Simulation summary

Task: estimate the r2SCAN meta-GGA result for intermetallic Ti5PdZn4 (Pmmm).
Answer: magnetization M 0.00 Bohr magnetons per atom

Q: What does r2SCAN+rVV10 shifted to the HSE06 gap give for C14H11LiO4 (P-1)?
A: The direct optical absorption onset E_onset at 1 μm⁻¹ is 4.47 eV, the theoretical absorption edge offset above Eg is 0.03 eV, the direct optical absorption onset E_onset at 10 μm⁻¹ is 4.68 eV, the coefficient of direct absorption for 589 nm light is 0.00 per μm and the limiting efficiency of a 0.5-micrometre-thick solar cell based on the direct absorption spectrum is 0.0 %.

Q: What does r2SCAN+rVV10 give for SrTeS3 (Pnma)?
A: The NN Te–S separation is 2.35 Å and the NN Sr–S separation is 3.07 Å.

Q: What does r2SCAN meta-GGA give for ZrTi2ZnC (zirconium titanium zinc carbide) (P4/mmm)?
A: The atomic volume is 15.7 Å³/atom.

Task: estimate the r2SCAN+rVV10 result for K3NaNp2S6 (C2/m).
Answer: abs(m_spin) on Np (SOC) 2.75 μB

Task: estimate the r2SCAN+rVV10 result for C8H6Cl2CuN2 (C2/m).
Answer: number of 1s electrons per hydrogen atom in filled states 0.7, DOS-weighted average of E − E_VBM over occupied H 1s states -5.92 eV, number of 3p electrons per chlorine atom in filled states 5.6 and DOS-weighted average of E − E_VBM over occupied Cl 3p states -1.65 eV

Q: What does r2SCAN meta-GGA give for TbPt2Si2 (I4/mmm)?
A: The number of 5d electrons per terbium atom in filled states is 2.2, the occupied Tb 5d band center relative to the Fermi level is -3.05 eV, the number of 5d electrons per platinum atom in filled states is 9.0, the occupied Pt 5d band center relative to the Fermi level is -4.35 eV, the number of 3p electrons per silicon atom in filled states is 2.9 and the occupied Si 3p band center relative to the Fermi level is -4.46 eV.

Q: What does r2SCAN meta-GGA give for intermetallic Nb4WMn5 (P4/mmm)?
A: The absorptive part of the interband relative permittivity at 3 eV is 28 and the absorptive part of the interband relative permittivity at 5 eV is 19.